## Ta2RuPt (space group I4/mmm), neutral Pt-on-Ta antisite defect, 32-atom supercell
LDA results
density of states within about 0.4 eV of the Fermi level: 0.696 states/eV per atom

## BeCd2O3 (space group Cmc2_1)
HSE06 results
lattice constant a: 10.05 Å
lattice constant b: 5.755 Å
lattice constant c: 5.000 Å
density: 6.470 g/cm³
mean distance to the nearest neighbour: 1.832 Å
shortest distance between two atoms: 1.645 Å

## NaSrAs (space group F-43m)
PBEsol results
shear modulus (Hill average): 17.58 GPa
Young's modulus (Hill average): 44.45 GPa
elastic constant C11: 61.20 GPa
elastic constant C12: 16.52 GPa
elastic constant C44: 14.97 GPa

## MgPrGa (space group P-62m)
r2SCAN results
density of states within about 0.2 eV of the Fermi level: 0.902 states/eV per atom
spin polarisation near the Fermi level: 48.27 %
largest spin moment on one atom: 2.159 μB

## MnCo4Al5 (space group P4/mmm), (110) face, film thickness 8.0 Å
r2SCAN results
density of states within about 0.2 eV of the Fermi level: 0.408 states/eV per atom
spin polarisation near the Fermi level: -16.86 %
largest spin moment on one atom: 3.830 μB

## Y2AgZn4Al3 (space group P-4m2), neutral vacant Zn site (site 3 of 3), 30-atom supercell
PBEsol results
density of states within about 0.4 eV of the Fermi level: 0.472 states/eV per atom

## CdInAlSe4 (space group I-4)
LDA results
theoretical widest gap near the Fermi level: 1.230 eV
theoretical gap between filled and empty levels: 1.230 eV

## Mg2Cd4Se3S2Te (space group Cm)
r2SCAN results
electron effective mass: 0.15 electron masses

## ScGe2 (space group C2/c), neutral Sc vacancy, 48-atom cell, Ge-rich
MACE-MPA-0 (machine-learned potential) results
formation energy: 1.42 eV

## Sr2Ag5Al3 (space group C222), Li at the Ag position (site 4 of 4), substitution level 1/15
PBEsol results
density of states within about 0.4 eV of the Fermi level: 0.362 states/eV per atom

## InAlO3 (space group R3), Zn at the Al position (site 2 of 2), substitution level 1/8
r2SCAN results
substitution energy: 6.06 eV

## In3Ga4AlN8 (space group R3m), neutral Ga vacancy (site 2 of 4), 48-atom cell, from the pure elements
PET-OMat-S (machine-learned potential) results
formation energy: 6.73 eV

## ordered IrIn0.2Ga0.8 (space group P4/mmm), (101) face, film thickness 11.8 Å
LDA results
remark: doubtful
density of states within about 0.2 eV of the Fermi level: 0.445 states/eV per atom

## BaO3 (space group Aea2)
r2SCAN results
formation energy: -1.52 eV per atom

## Rb2TeN2 (space group C2/c), neutral vacant Rb site, 30-atom supercell
r2SCAN0 results
theoretical widest gap near the Fermi level: 2.713 eV
theoretical gap between filled and empty levels: 0.417 eV
net spin moment of the cell: 1 μB
largest spin moment on one atom: 0.433 μB

## V3Mn2Fe (space group P4/mmm), (110) face, film thickness 8.0 Å
PET-OMat-S (machine-learned potential) results
surface energy: 2.78 J/m²

## CaHgSn (space group P63mc), (10-10) surface, 8.3 Å film
LDA results
theoretical band gap: 0.00 eV

## Nb6WZn (space group I4/mmm)
HSE06 results
density of states within about 0.4 eV of the Fermi level: 0.838 states/eV per atom

## LaGa2Ge2 (space group P-3m1), neutral vacant Ga site, 30-atom cell, chemical potentials of the pure elements
r2SCAN results
formation energy: 0.65 eV

## Rb2KAs (space group P63/mmc), (0001) surface, 10.7 Å film
HSE06 results
theoretical smallest direct gap: 0.653 eV

## NbW4S10 (space group Cm)
rVV10 results
density of states within about 0.4 eV of the Fermi level: 0.259 states/eV per atom

## Nb6Ru7 (space group R-3m), (10-11) face, film thickness 13.1 Å
HSE06 results
remark: doubtful: it includes the strain energy of another functional's geometry
surface energy: 2.45 J/m²

## NbPdCu4 (space group F-43m), neutral B interstitial, 24-atom cell, from the pure elements
PET-MAD-S 1.6 (machine-learned potential) results
formation energy: 1.87 eV

## MgHg3Te4 (space group Pmn21), neutral Te-on-Hg antisite (site 2 of 2), 32-atom cell, from the pure elements
HSE06 results
formation energy: 1.90 eV

## HfZr2Co3 (space group P-3m1), (10-10) face, film thickness 3.8 Å
HISS results
remark: doubtful
work function: 3.21 eV

## BaPtPdAl2 (space group Cmme), (110) surface, 8.9 Å film
HSE06 results
remark: doubtful: it includes the strain energy of another functional's geometry
surface energy: 0.83 J/m²

## In4Se3S (space group Pm), sheet, 1 layer
rVV10 results
electron effective mass: 0.19 electron masses

## ordered In0.875Al0.125P0.75As0.25 (space group R3m), neutral Al-on-In antisite defect (site 7 of 7), 48-atom supercell
GW (G₀W₀@r2SCAN) results
theoretical widest gap near the Fermi level: 1.071 eV
theoretical gap between filled and empty levels: 1.071 eV

## SrMgGe (space group Pnma), (001) face, film thickness 8.5 Å
HSE06 results
surface energy: 0.73 J/m²

## Ba3Pd2Zn4 (space group C2/m), (110) face, film thickness 8.3 Å
PBEsol results
surface energy: 0.75 J/m²

## Li5ReN4 (space group Pmmn), (010) face, film thickness 13.4 Å
MS-PBEl results
remark: doubtful: it includes the strain energy of another functional's geometry
surface energy: 0.89 J/m²

## BiIn2SbTe6 (space group Pm), atomically thin sheet, 1 monolayer
r2SCAN+D3(BJ) results
formation energy: -0.23 eV per atom